compound, method, result
KF(100) [Fm-3m] on a CaSb2O6(10-12) [P-31m] substrate, r2SCAN+rVV10 with HSE06 band edges, VBO (KF relative to CaSb2O6) -1.11 eV; CBO (KF relative to CaSb2O6) 2.49 eV
SrS(100) [Fm-3m] on a RbGeI3(100) [Pm-3m] substrate, r2SCAN+rVV10 with HSE06 band edges, VBO (SrS relative to RbGeI3) -2.02 eV; CBO (SrS relative to RbGeI3) 1.04 eV
InGaZnO4(11-20) [R3m] on a ScTaO4(010) [P2/c] substrate, r2SCAN+rVV10 with HSE06 band edges, VBO (InGaZnO4 relative to ScTaO4) 0.608 eV; CBO (InGaZnO4 relative to ScTaO4) -2.20 eV
C2/m As2Te3(201) on F-43m GaSb(110), r2SCAN+rVV10 with HSE06 band edges, VBO (As2Te3 relative to GaSb) -0.527 eV; CBO (As2Te3 relative to GaSb) -0.477 eV